Simulation summary

Calculations on a free-standing (001) slab of polar orthorhombic (Pca21) HfO2 with 6 cation layers (polar axis along c, under -3% biaxial strain, 1 OH⁻ adsorbed on the positive surface and 1 H⁺ on the negative surface per 25 Å² cell) with PBEsol on r²SCAN+rVV10 geometries (remark: not checked against measurements; rough, as the bare film leaves this phase) yield an E(products) − E(reactants) per pair of charges put on the faces when the bare slab takes up H2O of -0.389 eV.
With HSE06 on r²SCAN+rVV10 geometries, we obtain for a free-standing (001) slab of polar orthorhombic (Pca21) Hf0.5Zr0.5O2 with 6 cation layers (polar axis c, Hf and Zr in alternate planes, with 1 × (O replaced by N on the positive face and H⁺ added on the negative face) per 26 Å² cell) (remark: not checked against measurements; rough, as the bare film leaves this phase) a formation energy per surface charge pair from the bare film and NH3, with H2O as byproduct (negative values are favorable) of 3.061 eV.
Calculations on a free-standing (010) film of 6 cation layers cut from antipolar orthorhombic (Pbca) ZrO2 (indexed on a 10.1 × 5.3 × 5.1 Å cell, with 2 × (O replaced by 2 F) on each face per 51 Å² cell) with LDA on r²SCAN+rVV10 geometries (remark: not checked against measurements; the bare film is only metastable) yield an energy of the exchange reaction between the bare film and HF, evolving H2O, per O replaced by 2 F (negative if exothermic) of -2.889 eV.